First-principles data

When NaPrS2 (No. 70) is calculated with PBEsol, the net magnetic moment μ is 0.50 μ_B/atom.
We ran r²SCAN on Hf6Fe2CoN6 (No. 69) and found that its cell volume per atom is 11.6 Å³/atom.
When the (10-10) surface of BaRh2In (No. 166) (8.0 Å film) is calculated with LDA, the calculated energy gap is 0.00 eV.
We ran PBEsol on a (10-10)-oriented film of Mg6La2Ge3 (about 7 Å thick (on the ordered crystal's own axes), with Pb for the outermost Ge) and found that its work function Φ is 3.80 eV.
We ran r²SCAN on a substitutional Ni impurity at the Zn site (site 1 of 2) in CrZn6 (No. 139) (1 in 24) and found that its a-axis lattice constant is 5.309 Å, its lattice parameter c is 7.520 Å, its average bond length at the dopant site (10 nearest neighbors) is 2.591 Å and its relative change in volume per atom is -0.839 %.
We ran HSE06 on W2Te3S (No. 8) and found that its electron band mass is 0.48 mₑ.
We ran HISS on a substitutional Cr impurity at the vanadium site in Ca3VN3 (No. 63) (1 in 4) and found that its calculated max. energy gap near EF is 2.241 eV, its calculated HOMO-LUMO energy gap ΔEHL is 2.241 eV, its total spin moment per cell is 1 μ_B and its maximum atom-resolved spin moment is 0.874 μ_B.
When WMo2Ga (P42/mmc) is calculated with AM05, the mean density of states in a window of roughly ±0.4 eV centred on EF is 0.420 states/eV per atom.
As measured, NaCl (Fm-3m) has an ionisation energy of 8.54 eV (photoelectric threshold). We ran r²SCAN on the (001) surface of rock-salt NaCl (Fm-3m) (5.6 Å film) and found that its IP is 7.18 eV.
We ran PBEsol on Fe4Co6NiPd5 (No. 2) and found that its net magnetic moment μ is 1.46 μ_B/atom.
We ran r²SCAN on neutral Pd on the Ga site in SrMgPd2Ga (No. 119) (25-atom cell, from the pure elements) and found that its E_f is 0.30 eV.
When the (110) surface of Heusler HfPd2Sn (No. 225) (6.9 Å film) is calculated with PBEsol, the E_surf is 1.48 J m-2.